| formula | space group | method | crystallographic density Dx [g/cm3] | E_compound − E_competing phases [meV atom⁻¹] | cohesion energy [eV/atom] | N(EF) [per eV per atom] |
|---|---|---|---|---|---|---|
| UMgPd6 | P4/mmm | r²SCAN | 11.44 | -15 | 4.58 | 0.55 |